Computed values

- monoclinic Li$_3$NiH$_6$ [C2/m, monoclinic]: PET-OMat-S (machine-learned potential) minimum optical phonon frequency ω$_{min}$ at the Γ point (imaginary modes negative) -82.59 cm-1
- trigonal V$_3$Mo$_2$Cr$_4$ [P$\bar{3}$m1, trigonal], sheared by +3% between the [1$\bar{1}$00] and [11$\bar{2}$0] axes: r2SCAN meta-GGA DOS within ~0.2 eV of E$_F$ 0.543 states/eV per atom, elastic strain energy 3.143 meV per atom, τ$_{shear}$ 2.687 GPa
- monoclinic Sc$_2$TaC$_2$ [C2/c, monoclinic], -3% (001) biaxial strain, out-of-plane dimension fixed: PET-MAD-S 1.6 (machine-learned potential) elastic strain energy 26.09 meV per atom, average in-plane normal stress (+ tensile, − compressive) -10.09 GPa
- trigonal CaFeTeO$_6$ [P312, trigonal], parallel spins: PBEsol+SOC net spin moment 0.2 Bohr magnetons per atom
- orthorhombic Fe$_6$GaAl$_5$ [Cmmm, orthorhombic], FM spin arrangement: vdW-DF-C09 DOS within ~0.4 eV of E$_F$ 1.124 states/eV per atom, spin polarization around the Fermi energy -57.33 %, maximum site-projected spin moment 0.833 μB
- In2PbMo2O8 [R-3m]: revTPSS (remark: doubtful: it includes the strain energy of another functional's geometry) formation energy per atom -1.5 eV per atom
- triclinic C$_{10}$H$_{10}$Cl$_2$CdN$_6$O$_2$ [P$\bar{1}$, triclinic]: rVV10 (remark: doubtful: the cell isn't fully relaxed) computed smallest direct gap 2.467 eV
- triclinic C$_{24}$H$_{56}$BiI$_9$N$_4$ [P$\bar{1}$, triclinic], uniaxial strain ε = +1.5% along [010]: HSE06 hybrid DFT (remark: doubtful: the cell may not be fully relaxed) applied uniaxial stress (σ > 0 for tension) 0.117 GPa
- MgZrPd2 [P4/mmm]: DFT (PBEsol) (remark: without LO-TO splitting) highest phonon wavenumber at q = 0 (without LO–TO splitting) 265 cm-1
- orthorhombic Hf$_2$Co$_3$NiSi$_4$ [C222, orthorhombic]: r2SCAN meta-GGA atomic volume 13 Å³ per atom
- cubic BrI [F$\bar{4}$3m, cubic]: RPA@r2SCAN (remark: doubtful: it includes the strain energy of another functional's geometry) relative energy E$_{rel}$ (reference: Cmcm structure) 807.8 meV per atom
- cubic CsTlRuH$_6$ [F$\bar{4}$3m, cubic]: r2SCAN meta-GGA crystallographic density D$_x$ 5.819 g cm⁻³, mean nearest-neighbour (NN) spacing 1.957 Å, a-axis length 7.975 Å, first-shell ⟨d⟩ at the H site 1.706 Å